{"compound": "intermetallic CoPd₂Au₆Cd₉", "space_group": "No. 12", "method": "DFT (r2SCAN)", "volume [Å³/atom]": 18}
{"compound": "ScSbF₆", "space_group": "No. 62", "method": "r2SCAN+rVV10", "formation energy [eV/atom]": -3.4}